Calculated properties

PBEsol gives trigonal Cs$_{2}$PtC$_{2}$ in P$\bar{3}$m1 (+4.5% uniaxial strain along [0001], other dimensions held) a wavenumber of the lowest-lying optical phonon at the Brillouin zone centre (negative if imaginary) of 27.19 cm-1, a mean clamped-ion dielectric constant of 5.688 and a zero-frequency electronic refractive index (directional average) of 2.385.